First-principles data

At the r²SCAN level, F3 Rb1 Sn1 in R3m shows a formation energy of -2.62 eV per atom.

At the HSE level, O6 Sb1 Sr2 Y1 in Fm-3m shows a formation energy of -2.71 eV per atom.

At the rev-vdW-DF2 level, Sr3CaTl2N2 in Amm2 shows a formation energy of -0.66 eV per atom.

At the r²SCAN level, YPaPt4 in P4/mmm shows a formation energy of -1.19 eV per atom.